First-principles data

When the Fe₂O₄Y(101̄10) surface (R3̄m, no. 166) (O-terminated, with Fe (out of FeO), O, O (out of FeO), Y, FeO and O beneath) is calculated with DFT-r2SCAN, the site-projected magnetic moment of the outermost Fe atoms is 3.66 μ_B.